{"formula": "YHBr₃", "sg": "P2/c", "xc": "r2SCAN+rVV10", "field gradient Vzz (Y) [×10²¹ V/m²]": 4.86, "field gradient's asymmetry (Y)": 0.51, "field gradient Vzz (H) [×10²¹ V/m²]": 3.19, "field gradient's asymmetry (H)": 0.01, "quadrupole coupling size (H) [MHz]": 0.221, "highest NQR line (H) [MHz]": 0.166}
{"formula": "InGa₂SnS₆", "sg": "C2/c", "xc": "r2SCAN meta-GGA", "field gradient Vzz (In) [×10²¹ V/m²]": -8.58, "field gradient's asymmetry (In)": 0.23, "quadrupole coupling size (In) [MHz]": 160, "highest NQR line (In) [MHz]": 26.6, "field gradient Vzz (Ga) [×10²¹ V/m²]": -1.88, "field gradient's asymmetry (Ga)": 0.98}
{"formula": "Zr2Ru5ZnB2", "sg": "P4/mbm", "xc": "r2SCAN meta-GGA", "field gradient Vzz (Zr) [×10²¹ V/m²]": 5.41, "field gradient's asymmetry (Zr)": 0.81, "quadrupole coupling size (Zr) [MHz]": 23.0, "highest NQR line (Zr) [MHz]": 6.28, "field gradient Vzz (Zn) [×10²¹ V/m²]": 0.99, "field gradient's asymmetry (Zn)": 0.00}
{"formula": "KCuS", "sg": "Pnma", "xc": "r2SCAN+rVV10", "field gradient Vzz (K) [×10²¹ V/m²]": -1.37, "field gradient's asymmetry (K)": 0.20, "quadrupole coupling size (K) [MHz]": 1.99, "highest NQR line (K) [MHz]": 1.00, "field gradient Vzz (Cu) [×10²¹ V/m²]": -9.38, "field gradient's asymmetry (Cu)": 0.05}
{"formula": "Co2NbIn", "sg": "P4/mmm", "xc": "r2SCAN meta-GGA", "field gradient Vzz (Co) [×10²¹ V/m²]": -3.65, "field gradient's asymmetry (Co)": 0.00, "quadrupole coupling size (Co) [MHz]": 37.1, "highest NQR line (Co) [MHz]": 7.95, "field gradient Vzz (Nb) [×10²¹ V/m²]": 5.38, "field gradient's asymmetry (Nb)": 0.00}
{"formula": "C-type promethia", "xc": "r2SCAN meta-GGA", "field gradient Vzz (O) [×10²¹ V/m²]": 1.27, "field gradient's asymmetry (O)": 0.76, "quadrupole coupling size (O) [MHz]": 0.788, "highest NQR line (O) [MHz]": 0.217}
{"formula": "Ca₃AgIn₃", "sg": "C2/m", "xc": "r2SCAN meta-GGA", "field gradient Vzz (Ag) [×10²¹ V/m²]": -6.89, "field gradient's asymmetry (Ag)": 0.05}
{"formula": "CuInZrSeS₂", "sg": "Cmcm", "xc": "r2SCAN meta-GGA", "field gradient Vzz (Se) [×10²¹ V/m²]": -5.14, "field gradient's asymmetry (Se)": 0.80, "field gradient Vzz (S) [×10²¹ V/m²]": 2.92, "field gradient's asymmetry (S)": 0.12, "quadrupole coupling size (S) [MHz]": 4.90, "highest NQR line (S) [MHz]": 2.46}
{"formula": "Sr₂Pt₆SiAs", "sg": "R3̄m", "xc": "r2SCAN meta-GGA", "field gradient Vzz (Sr) [×10²¹ V/m²]": -4.13, "field gradient's asymmetry (Sr)": 0.00, "quadrupole coupling size (Sr) [MHz]": 30.5, "highest NQR line (Sr) [MHz]": 5.08, "field gradient Vzz (Si) [×10²¹ V/m²]": -4.49, "field gradient's asymmetry (Si)": 0.00}
{"formula": "LuCu₆O₈I", "sg": "Fm3̄m", "xc": "r2SCAN meta-GGA", "field gradient Vzz (Lu) [×10²¹ V/m²]": 0.00, "field gradient Vzz (Cu) [×10²¹ V/m²]": -6.74, "field gradient's asymmetry (Cu)": 0.05, "quadrupole coupling size (Cu) [MHz]": 35.9, "highest NQR line (Cu) [MHz]": 17.9, "field gradient Vzz (I) [×10²¹ V/m²]": 0.00}
{"formula": "GaMo4S8", "sg": "F-43m", "xc": "r2SCAN meta-GGA", "field gradient Vzz (Ga) [×10²¹ V/m²]": 0.63, "field gradient's asymmetry (Ga)": 0.00, "quadrupole coupling size (Ga) [MHz]": 2.59, "highest NQR line (Ga) [MHz]": 1.29, "field gradient Vzz (Mo) [×10²¹ V/m²]": 3.20, "field gradient's asymmetry (Mo)": 0.00}
{"formula": "Hf₂Co₃Ni₄", "sg": "Fmmm", "xc": "r2SCAN meta-GGA", "field gradient Vzz (Hf) [×10²¹ V/m²]": 8.40, "field gradient's asymmetry (Hf)": 0.47, "quadrupole coupling size (Hf) [MHz]": 684, "highest NQR line (Hf) [MHz]": 143, "field gradient Vzz (Ni) [×10²¹ V/m²]": 2.40, "field gradient's asymmetry (Ni)": 0.52}